Formula	Symmetry	Theory	Remark	Largest atom-resolved magnetic moment [Bohr magnetons]	net magnetization [T]	Absolute value of the spin polarization at EF [%]	FM stabilisation energy against the most favourable competing order [meV per magnetic atom]
hexagonal NiSr	P6_3/mmc	r²SCAN+rVV10	the magnetic order is undecided	0.23	0.00	0.00	-2